rev-vdW-DF2 predicts that TaI2OF5 in Cm has a formation energy per atom of -2.1 eV per atom.
HSE06+D3 gives K5P3S8 in P1 a formation energy per atom of -1.0 eV per atom.
r²SCAN predicts that K2CeB2O6 in R-3m has a formation energy per atom of -2.8 eV per atom.
r2SCAN+rVV10 gives CoK2IO6 in R3 a formation energy per atom of -1.2 eV per atom.
rev-vdW-DF2 predicts that AlPd5I2 in I4/mmm has a formation energy per atom of -0.4 eV per atom.
r²SCAN gives SnNbTi in Pnma a formation energy per atom of -0.3 eV per atom.
r²SCAN predicts that LuBaRbF6 in P312 has a formation energy per atom of -3.9 eV per atom.
r2SCAN+rVV10 predicts that PbLi2Na4O5 in I4mm has a formation energy per atom of -1.6 eV per atom.
r²SCAN predicts that Al2Pd2La in P4/nmm has a formation energy per atom of -0.9 eV per atom.
r2SCAN+rVV10 gives GaCsSe2-mC16 a formation energy per atom of -1.2 eV per atom.
r²SCAN predicts that SnRh in P21/c has a formation energy per atom of -0.4 eV per atom.
r²SCAN predicts that NASICON-type Zr2Na4Ge3O12 has a formation energy per atom of -2.4 eV per atom.
r2SCAN+rVV10 gives SnTiZn2O6 in R3 a formation energy per atom of -2.2 eV per atom.
r²SCAN gives CaCd(SeCN)4 in I-4 a formation energy per atom of -0.1 eV per atom.
r²SCAN gives LiNiZnSb in F-43m a formation energy per atom of -0.2 eV per atom.
r2SCAN+rVV10 gives InBi2LiTe4 in R-3m a formation energy per atom of -0.4 eV per atom.